First-principles data

1. Ca2Be4As3P [Cm]: GGA-PBE hole mass (harmonic mean over directions) 0.233 m_e, shear modulus (Hill average) 49.96 GPa, Young's modulus (Hill average) 122.1 GPa, highest zone-centre vibration of the computed cell 505.2 cm⁻¹, energy of mixing from CaBe2P2 and CaBe2As2 in the P-3m1 structure 3.736 meV/atom, Poisson's ratio (Hill average) 0.222
2. ZnSiCS [R3m]: GGA-PBEsol hole mass (harmonic mean over directions) 0.478 m_e, shear modulus (Hill average) 84.38 GPa, Young's modulus (Hill average) 210.1 GPa, elastic constant C11 266.7 GPa, elastic constant C12 66.90 GPa
3. Ga6AlInO12 [P1]: LDA hole mass (harmonic mean over directions) 3.342 m_e
4. SnGeSi8C10 [C222]: GGA-PBE (remark: doubtful) hole mass (harmonic mean over directions) 0.506 m_e
5. MgCd4HgSeS5 [Cm]: LAK hole mass (harmonic mean over directions) 0.494 m_e
6. SnSiGeC3 [Cm]: GGA-PBEsol hole mass (harmonic mean over directions) 0.427 m_e, shear modulus (Hill average) 126.2 GPa, Young's modulus (Hill average) 305.2 GPa, energy of mixing from SnSi2C3 and SnGe2C3 in the P3m1 structure -1.806 meV/atom
7. SnGeSe2 [P21/m], 2D form, layer count 1: LDA hole mass (harmonic mean over directions) 0.225 m_e
8. GaAl3B2N6 [Cm]: GGA-PBEsol hole mass (harmonic mean over directions) 0.760 m_e
9. Mg3CdHg5Zn3S12 [P31m]: LDA hole mass (harmonic mean over directions) 0.303 m_e
10. Zn2Cd3SSe2Te2 [Cm]: GGA-PBE (remark: doubtful) hole mass (harmonic mean over directions) 0.480 m_e
11. Ba2SrPbSn4O12 [I4/mmm]: mBJ (remark: doubtful) hole mass (harmonic mean over directions) 1.363 m_e
12. Bi2Te3 [R-3m], sheet, 2 layers: r2SCAN+rVV10 hole mass (harmonic mean over directions) 3.167 m_e
13. CsKSn4Cl10 [I422]: GGA-PBE hole mass (harmonic mean over directions) 1.975 m_e, highest zone-centre vibration of the computed cell 247.4 cm⁻¹
14. SnO2 [P6422]: GGA-PBEsol (remark: doubtful) hole mass (harmonic mean over directions) 5.824 m_e
15. Cu3In2AlO6 [C2/m]: LDA (remark: doubtful) hole mass (harmonic mean over directions) 1.527 m_e
16. Li4SrN2 [I41/amd]: SCAN hole mass (harmonic mean over directions) 4.481 m_e